r²SCAN predicts that La₂Pd₆H (space group Fm3̄m) has a computed bandgap energy of 0.00 eV.

r²SCAN predicts that Ag2HgSiO4 (space group Fmm2) has a computed bandgap energy of 0.00 eV.